Computed values

When the etch step (*Si)2(*SiH)Si(OH) + H2O(g) → (*Si)(*SiH)Si(OH)2 + *SiH (H2O breaking the Si-Si back bond) on Si(100)-(2×1), with one OH and one H on each dimer, and every OH on the same side of the row (1.18 nm² cell) is calculated with r2SCAN+rVV10, the zero-point correction to the activation barrier (from the adsorbed state) is -0.09 eV, the zero-point correction to the transition-state energy (relative to the separated reactants) is 0.01 eV, the zero-point correction to the adsorption energy before reaction is 0.11 eV and the zero-point correction to the reaction energy (from the separated reactants to the product) is 0.02 eV.
We ran r2SCAN+rVV10 on the etch step (*O)3Si(NH2) + HF(g) + H2O(g) → (*O)3SiF + H2O(g) + NH3(g) (HF replacing NH2, with H2O as the proton's relay) on SiO₂(101) surface in the α-cristobalite phase with a silanol number of 4.9 OH/nm² (single silanols) (1.63 nm² cell) and found that its zero-point correction to the activation barrier (from the adsorbed state) is 0.02 eV, its zero-point correction to the transition-state energy (relative to the separated reactants) is 0.21 eV, its zero-point correction to the co-adsorption energy of both molecules before reaction is 0.19 eV and its zero-point correction to the reaction energy (from the separated reactants to the separated products) is 0.03 eV.